| Formula | Space group | Case | Method | Density [g/cm³] | Cohesive energy [eV/atom] | States at Fermi level [per eV per atom] |
|---|---|---|---|---|---|---|
| ThRe₂SiC | No. 62 | without spin polarization | r2SCAN | 13.14 | 7.20 | 0.384 |